With DFT (PBEsol), we obtain for Ta₃CN₂ (Imm2, no. 44) a density of states within about 0.4 eV of the Fermi level of 0.229 states/eV per atom. With DFT (PBEsol), we obtain for a Sn_As center in Al₂AsSb (P3m1, no. 156) (on 1 of 9 sublattice sites) a lattice constant a of 4.193 Å, a lattice constant c of 6.923 Å, a mean distance from the doped site to its 4 nearest neighbours of 2.620 Å and a change in volume per atom of 1.287 %. With r²SCAN+rVV10, we obtain for magnesium hafnium boride (MgHfB₄) (Pmmm, no. 47) a density of states within about 0.4 eV of the Fermi level of 0.202 states/eV per atom. With PET-OMat-S (machine-learned potential), we obtain for a (010) slab of Nb-Mo compound NbMo (Cmmm, no. 65) (film thickness 9.1 Å) a surface energy of 2.38 J/m². Calculations on CsO (caesium peroxide) (Immm, no. 71) with r2SCAN meta-GGA yield a hole mass (harmonic mean over directions) of 1.693 m_e. With PBE+D3(BJ), we obtain for Cd₂SO (P4̄m2, no. 115) a volume of 20.5 Å³ per atom. Calculations on a (001) slab of rock-salt magnesium telluride (film thickness 9.0 Å) with DFT-LDA yield an ionization potential of 5.22 eV. With r2SCAN meta-GGA, we obtain for the (100) surface of LiBaGaP2 (I-4m2) (7.9 Å film) an ionization potential of 3.92 eV. Calculations on a (100) slab of lanthanum copper silicide (LaCu₂Si₂) (I4/mmm, no. 139) (film thickness 6.2 Å) with DFT (PBEsol) yield a mean distance to the nearest neighbour of 2.508 Å, a distance between the film's outermost nuclei of 4.289 Å and a shortest distance between two atoms of 2.343 Å. With DFT (PBEsol), we obtain for a two-dimensional (2D) nanosheet of Bi₃Sb₃Se₃Te₅S (remark: doubtful) an ionization potential of 5.14 eV. Calculations on a (110) slab of Heusler VCo₂Sn (film thickness 4.2 Å) with MACE-MPA-0 (machine-learned potential) yield a surface energy of 1.29 J/m². With DFT (PBEsol), we obtain for the (100) surface of WMo3N2 (Imm2) (4.2 Å film) a mean distance to the nearest neighbour of 2.081 Å, a distance between the film's outermost nuclei of 2.501 Å and a shortest distance between two atoms of 2.058 Å. With HSE06 hybrid DFT, we obtain for the (001) surface of baddeleyite-type TiO2 (P21/c) (9.9 Å film) (remark: doubtful: the cells may differ in a second way, such as a distortion that only some of them made, so their differences needn't come from the stated change) an electron affinity of 4.27 eV. When TiO2 (phase not stated) is measured, the electron affinity is 4.2 eV (approximate, solar cell photoanode). With DFT (PBE), we obtain for indium gallium aluminum nitride (In₅GaAlN₇) (Cm, no. 8) a lattice constant a of 5.979 Å, a lattice constant b of 3.452 Å and a lattice constant c of 19.99 Å. With DFT (PBE), we obtain for barium strontium zirconium oxide (BaSrZr₂O₆) (Fm3̄m, no. 225) (remark: doubtful: it includes the strain energy of another functional's geometry) a formation energy of -3.39 eV per atom. With WC, we obtain for lead zirconium sulfide (PbZrS₃) (Pnma, no. 62) (remark: doubtful: it includes the strain energy of another functional's geometry) a formation energy of -1.17 eV per atom.